Calculated properties

WSi2 (C222) / Boltzmann transport at a constant relaxation time (r2SCAN's bands fitted to HSE06's, with spin-orbit coupling) / p-type Nv*K* at 600 K and a carrier density of 10²⁰ cm⁻³ 1.9
triclinic CdGa₃SnP₅ (P1, No. 1) / r2SCAN+rVV10 / formation energy -0.36 eV atom⁻¹
Y3GaN (Pm-3m) / isotropic Eliashberg theory in r2SCAN / Tc (isotropic Migdal–Eliashberg) 0.0 K
tetragonal CaSiAs₂ (I4̄2d, No. 122) / r²SCAN / formation energy -0.70 eV atom⁻¹
tetragonal InAl₄As₅ (I4̄, No. 82) / r2SCAN+rVV10 / G-modulus 41 GPa / Young modulus 104 GPa
rock-salt InN (Fm-3m) / r²SCAN / theoretical lowest direct bandgap 1.27 eV; vs measured: InN (wurtzite, P63mc): band gap 0.69 eV (298 K)
(101̄)-oriented monoclinic KVCl₆ surface (C2/c, No. 15) / r²SCAN / ionization potential (IP) 7.58 eV
CsSn2GeSb3 (Pnma), temperature: 900, bands: hse06, carriers: electrons, doping: 19 / strained cells' stresses (r2SCAN) / longitudinal modulus M passed to AMSET 32 GPa
tetragonal LaCu₄P₃ (P4/nmm, No. 129) / isotropic Eliashberg theory in r2SCAN / Tc from the isotropic Eliashberg equations using r2SCAN with any SOC correction applied 0.0 K
tetragonal LiInSn₂ (P4/mmm, No. 123) / r²SCAN / cell volume per atom 24.1 A^3/atom
Mo11Si5 (I422) / r²SCAN / total magnetic moment per atom 0.00 μB/atom
Cs2NpO4 (I4/mmm), temperature: 300 / r2SCAN+U / four-phonon contribution to the total scattering rate of heat-carrying phonons at room temperature (BTE, r2SCAN+U) 10.0 % / phonon mean free path at 50% cumulative lattice thermal conductivity at room temperature (BTE, r2SCAN+U) 14.0 nm
hexagonal LiCuO₂ (P6₃/m, No. 176) / r2SCAN+U / Debye velocity vD 1.89 km s⁻¹ / maximum speed of sound in any direction 8.87 km s⁻¹ / minimum sound velocity over all directions 1.13 km s⁻¹ / polycrystalline acoustic impedance 13.1 MRayl / minimum lattice thermal conductivity at room temperature (Cahill model) 0.76 W m-1 K-1
(011)-oriented orthorhombic TaMo₃ surface (Imma, No. 74) / r²SCAN / workfunction 4.27 eV
rhombohedral Bi₂MnTe₄ (R3̄m, No. 166) / r2SCAN+rVV10 / bulk modulus 33 GPa
cubic MgCd (Pm3̄m, No. 221) / r²SCAN / total magnetic moment per atom 0.00 μB/atom
rhombohedral Ba₆Sn₂NBr (R3̄, No. 148) / r²SCAN / formation energy -1.01 eV atom⁻¹
cubic NaSrHgBi (F4̄3m, No. 216), temperature: 300, bands: hse06, carriers: holes, doping: 19 / AMSET without the carriers' screening of phonons (r2SCAN's bands fitted to HSE06's, with spin-orbit coupling) / polar optical phonon scattering rate of holes in the pure crystal at room temperature 32.0 per ps / S (AMSET, p = 10¹⁹ cm⁻³, T = 300 K) 351 μV/K
rhombohedral MgHfS₃ (R3c, No. 161) / an optimally tuned hybrid (PBE-based, with a spin-orbit correction) / theoretical Eg,dir − Eg,fund (OT hybrid functional) 0.15 eV
CrMn4Cu2Al5Si6 (P4mm), gap: HSE06 / Meep, on r2SCAN / reticle-induced offset in best focus between two pitches 7.1 nm / photomask dense-line image contrast 91.7 %
orthorhombic Eu₃Cu₂In₉ (Immm, No. 71) / r²SCAN / cell volume per atom 24.5 A^3/atom
trigonal Sc₆O₅N (P3̄m1, No. 164) / r²SCAN / α²F-weighted log-average phonon energy from r2SCAN 18.6 meV / λL (clean limit, r2SCAN) 52 nm / clean-limit coherence length (r2SCAN) 27 nm / superconducting gap variation over the Fermi surface (r2SCAN) 57 % / λep⟨(ħω)²⟩ with the r²SCAN functional 818 meV² / Jd (clean limit) 142 MA/cm²
trigonal PdPtGa₂ (P3̄m1, No. 164) / r²SCAN / total magnetic moment per atom 0.00 μB/atom
HfMoO4 (C2/m) / r2SCAN+U / theoretical lowest direct bandgap 1.57 eV